Computed values

According to DFT-PBE, Si2N2O [Cmc21] (+3% biaxial strain in the (010) plane, other dimensions held) has an average nearest-neighbor distance of 1.702 Å, a min. O–1NN distance of 1.662 Å and a d_max from O to its first coordination shell of 1.662 Å. According to DFT-PBEsol, ordered Ge₀.₁Si₀.₉ [#44] (strained +4.5% in shear between [100] and [001]) has a total energy per atom referenced to zero strain of 9.438 meV per atom and a τ_shear of 3.289 GPa. According to PET-OMAD-S (machine-learned potential), a two-dimensional (2D) nanosheet of BiSbSeTe₂ (in-plane strain: +1%, biaxial) (remark: without LO-TO splitting) has an ω_max(Γ) of 178 cm-1. At the DFT-PBE level, B₂Fe₅Si [#140] shows a density of states N(E) averaged over approximately E_F ± 0.4 eV of 0.853 states/eV per atom, a spin polarisation of the electronic states near the Fermi level of -40.27 % and a maximum local spin moment of 2.085 Bohr magnetons. At the MACE-MPA-0+D3(BJ) (machine-learned potential) level, AuI₄In [#12] shows a ΔE_f of -0.56 eV per atom. According to DFT (r2SCAN), Nb₂Ru₅Ti₃ [#10] (uniaxial strain ε = -0.8% along [100]) has an a of 6.877 Å, a b of 3.104 Å, a c-axis length of 6.995 Å, a crystal density of 9.285 g/cm3, an average nearest-neighbor distance of 2.664 Å and a min. Ti–1NN distance of 2.648 Å. At the DFT-PBE level, Hf₂NS [#123] shows a crystal density of 11.51 g/cm3, an average nearest-neighbor distance of 2.438 Å, an a of 3.448 Å, a c-axis length of 4.892 Å and an average of the 6 shortest interatomic distances from the Hf site of 2.441 Å. At the MACE-MPA-0 (machine-learned potential) level, Ag₃Au₂In₃ [#25] (at 4 gigapascals) shows a mean atomic volume of 19.1 Å^3/atom. According to MACE-MPA-0 (machine-learned potential), Cl₂N₂NbSc [#187] (remark: without LO-TO splitting) has an ω_max(Γ) of 926 cm-1. At the DFT (r2SCAN) level, ordered Ta₀.₅Nb₀.₅C [#166] (uniaxial strain ε = +0.75% along [0001]) shows a density of states N(E) averaged over approximately E_F ± 0.2 eV of 0.328 states/eV per atom, an average Fermi velocity of 7.673 10⁵ m/s, a total energy per atom referenced to zero strain of 0.899 meV per atom and an axial stress under uniaxial loading (tensile positive) of 3.443 GPa. In experiments on SiC (R3m), the density is 3.21 g/cm³ (15R) and a = 3.073 Å (15R). At the DFT-PBEsol level, 15R-carborundum shows a crystal density of 3.140 g/cm3, an average nearest-neighbor distance of 1.820 Å, an a of 2.967 Å, a c-axis length of 41.72 Å and an average of the 4 shortest interatomic distances from the C site of 1.769 Å. According to DFT-PBEsol, CHf₃N₄Nb₂ [#166] has a density of states N(E) averaged over approximately E_F ± 0.2 eV of 0.342 states/eV per atom.